Computed values

* a-Si3N4 with an areal density of 4.3 per nm² for NH2 and 4.3 per nm² for NH, reaction RuCpEt(CO)2 → RuC9H10O2* (in which the surface's Si-N bond parts; RuCpEt(CO)2 = dicarbonyl(cyclopentadienyl)(ethyl)ruthenium), 1.16 nm² cell: HSE06-D3(BJ)//r2SCAN+rVV10 (remark: not checked against measurements; its edge-sharing tetrahedra may be unusually reactive; one patch of a glass that a learned potential made; the slab has a lower form) final-state energy with products adsorbed, relative to reactants at infinite separation -0.99 eV
* H2 adsorbed on Cl-precovered Mo(110) with 8.9 Cl atoms per nm², 1.12 nm² cell: rev-vdW-DF2 (remark: this method missed its lab check on clean surfaces) adsorption energy E_ads (negative = bound) -0.05 eV
* tin-doped tetragonal HfO2 (P42/nmc) with 6.25% of cation sites taken by Sn and 1.56% of O sites empty without charge compensation, stress-free, one quasi-random Hf30Sn2O63 cell: r2SCAN+rVV10 (remark: the tetragonal cell is distorted, and is tetragonal only on average) mass per unit volume 10.305 g/cm³, effective frequency of the polar phonons 223 cm^-1
* antiparallel bilayer of GaSe-type AlS on H-MoTe2 in AbA CbbC stacking, sites lettered from the bottom, anions in capitals, strained to a common lattice: rev-vdW-DF2 (remark: not checked against measurements) computed bandgap energy 0.70 eV
* the reaction Al(CH3)BrCl* → Al(CH3)Br* + Cl* on Al-terminated γ-TiAl(110): rev-vdW-DF2 (remark: this method puts whole depositions too far uphill) energy change of the surface reaction, each species adsorbed on its own 0.17 eV
* H-terminated Si(001)-(2×1), reaction SiHCl3(g) + H* → SiHCl2* + HCl(g) (exchange with a surface group; the two bonds swap partners) at a surface Ge atom next to Si, 2.36 nm² cell: transition-state theory on ωB97M-V//r2SCAN+rVV10 with a CCSD(T) cluster correction (remark: not checked against measurements) log10 of the gas-surface reaction rate in s⁻¹ per free site at a reactant gas pressure of 1 Torr and 400 °C -10.7, log10 of the gas-surface reaction rate in s⁻¹ per free site at a reactant gas pressure of 1 Torr and 600 °C -7.7, log10 of the gas-surface reaction rate in s⁻¹ per free site at a reactant gas pressure of 1 Torr and 800 °C -5.7, log10 of the gas-surface reaction rate in s⁻¹ per free site at a reactant gas pressure of 1 Torr and 1000 °C -4.4, log10[k(400 °C)/s⁻¹], starting from the adsorbed state -1.9, log10[k(600 °C)/s⁻¹], starting from the adsorbed state 1.5
* amorphous InGaZnO4, Ga atom (bonded to 5 O at 1.87 to 2.34 Å), defect-free, quenched sample 5: r2SCAN meta-GGA (remark: such values missed their lab check; a learned potential made the glass) C_Q (e²qQ/h) of ⁷¹Ga 23.4 MHz, asymmetry parameter of the nuclear quadrupole interaction 0.27
* the L12 Al3Sc(111) / about 10 Å of melt-quenched TaN / L12 Al3Sc(111) junction, the lowest in energy of 3 small samples, listed from the bottom up, close-packed rows parallel, the two leads twinned: r2SCAN meta-GGA (remark: a learned potential made the glass; the film has reacted with the leads) sum of net atomic Bader charges in the bottom Al3Sc per unit area 6.8 e/nm², net Bader charge per unit area of the TaN -18.6 e/nm², net Bader charge per unit area of the upper Al3Sc 11.8 e/nm²
* alpha-quartz silica (#154), point defect P_O, charge +1, spin 1, about C1 symmetry, nucleus: P with 2 Si at 2.21 to 2.23 Å, part of the defect and with the most spin: r2SCAN on HSE06 geometries (remark: the ground state is unsure) spin density integrated over the atom's Voronoi cell 1.530 electrons
* the reaction Zn(C2H5)(hfac)* → Zn(C2H5)* + hfac* on Ir(111), hfac: hexafluoroacetylacetonate: harmonic transition-state theory on optB88-vdW//rev-vdW-DF2 (remark: the same calculation in rev-vdW-DF2 missed its lab check on barriers) log₁₀ of the forward rate constant k_f (s⁻¹) at 200 °C 9.6, log₁₀ of the forward rate constant k_f (s⁻¹) at 300 °C 10.3, log₁₀ of the forward rate constant k_f (s⁻¹) at 400 °C 10.8, log10(k_rev/s⁻¹) at 300 °C, per site at unit coverages 11.5, log10 of the fraction of gas-phase collisions with the surface that lead to reaction at 300 °C 0.0
* a bilayer of α-In2Se3 (fourfold side up) on α-In2Se3 (fourfold side down) in AbBcA BaCcB stacking, at +1% biaxial strain, sites lettered from the bottom, anions in capitals: optB86b-vdW (remark: not checked against measurements; sensitive to the choice of valence shells) perpendicular distance between facing atomic planes of neighbouring layers 2.899 angstrom
* chlorinated m-HfO2(-111) with 9.2 Cl/nm², reaction Hf(dmae)* + Cl* + Hdmae(g) → Hf(dmae)2* + HCl(g) (dmae = 2-dimethylaminoethoxide) at a top Hf atom (originally bonded to 4 O and 3 Cl), 1.31 nm² cell: ωB97M-V//r2SCAN+rVV10 (remark: not checked against measurements; includes the strain of a crowded layer; may include a rearrangement of the surface) reaction energy for uptake of the ligand -0.39 eV
* gaseous V(NEtMe)4: PBE0-D3(BJ) R(V-N), central atom-ligand 1.860 angstrom, IAO charge on the central V 1.28 e, atoms-in-molecules (AIM) charge of the central V atom 1.95 e
* Y5Al3C4 (#127), r2SCAN structure: r2SCAN + SOC + Boltzmann transport with a constant relaxation time (remark: the same calculation in r2SCAN missed its lab check on Hall coefficients for a constant mean free path) low-field ordinary Hall constant at 295 K for a field applied along the a direction (positive if hole-like) -7.00 ×10⁻¹⁰ m³/C, initial slope dρ_H/dB of the ordinary Hall resistivity at 295 K for B ∥ c (negative if electron-like) -17.4 ×10⁻¹⁰ m³/C, ordinary ⟨R_H⟩ (295 K, B → 0, orientation average) -10.5 ×10⁻¹⁰ m³/C
* gas-phase dissociation Se(OMe)⁺ → Se⁺ + OCH3: ωB97M-V//ωB97X-D3(BJ) (remark: not checked against measurements) 0 K dissociation energy 3.31 eV
* Ru(0001) (clean surface), reaction Ru(EtCp)2 → C14H17Ru* + H* (by C-H scission; Ru(EtCp)2 = bis(ethylcyclopentadienyl)ruthenium) at a full inhibitor layer of butanoic acid (bound by nPrCOOH → C4H7O2* + ½ H2; 6.3 per nm²), less one molecule per cell,, 1.57 nm² cell, gas at 10 Pa: transition-state theory on optB88-vdW//r2SCAN+rVV10 (remark: not checked against measurements; an unconfirmed saddle; the inhibitors move aside, over an unknown barrier; with estimated vibrations) Arrhenius activation energy referenced to the adsorbed state at 250 °C 2.12 eV, lg(k/s⁻¹) for the reaction starting from the adsorbed state, 250 °C -7.6, log10 k_r (reverse reaction, k_r in s⁻¹) at 250 °C 8.5, log10 of the reaction probability at 250 °C -20.2